DFT-HSE06 predicts that HfMoPtTi (I4/mmm) has a density of states within about 0.4 eV of the Fermi level of 0.497 states/eV per atom, a highest zone-centre vibration of the computed cell of 278.8 cm⁻¹ and an energy of mixing from Hf2MoPt and Ti2MoPt in the P4/mmm structure of 32.95 meV/atom.
DFT (LDA) predicts that W3GeO8 (Immm) has a density of states within about 0.4 eV of the Fermi level of 0.343 states/eV per atom.
r2SCAN+D3(BJ) predicts that Nb4S5Se3 (Cm) has a density of states within about 0.4 eV of the Fermi level of 0.514 states/eV per atom.
optB88-vdW gives Ga4HfMo2Ti5 (C2/m) (under biaxial strain of +0.8% in the (001) plane) a density of states within about 0.4 eV of the Fermi level of 0.634 states/eV per atom.